Ca2AsH (space group No. 63), V_H[0], 32-atom supercell
functional: SCAN+rVV10
net spin moment of the cell: 1 μB
largest spin moment on one atom: 0.052 μB

MoCo5 (space group R-3c)
functional: N12
density of states within about 0.4 eV of the Fermi level: 1.410 states/eV per atom
spin polarisation near the Fermi level: -28.61 %
largest spin moment on one atom: 1.054 μB

Heusler NbCo2Al(110) surface, 8.3 Å thick
functional: SOGGA
density of states within about 0.2 eV of the Fermi level: 0.833 states/eV per atom
spin polarisation near the Fermi level: 9.28 %
largest spin moment on one atom: 0.476 μB

VHf2Se4S2 (space group No. 12)
functional: rVV10
density of states within about 0.4 eV of the Fermi level: 0.465 states/eV per atom
spin polarisation near the Fermi level: 75.50 %
largest spin moment on one atom: 1.231 μB
energy of mixing from VHf2Se6 and VHf2S6 in the P-31m structure: 1.112 meV/atom

Cu2CdSnS2Se2 (space group No. 5), Ga_Sn, 1-in-4 replacement
functional: MS1
remark: doubtful: it includes the strain energy of another functional's geometry
substitution energy: -0.59 eV

RaPo3(100) surface (space group No. 127), 16.5 Å thick
functional: PBEsol
calculated smallest direct gap: 0.784 eV

Ta2Mo (space group No. 164), Nb_Ta (next to 6 Mo and 2 Ta), 1-in-24 replacement
functional: HSE06
density of states within about 0.4 eV of the Fermi level: 0.787 states/eV per atom

Zn3Ta2O8 (space group No. 15), Ca_Zn (site 2 of 2), 1-in-6 replacement
functional: PBEsol
substitution energy: -3.45 eV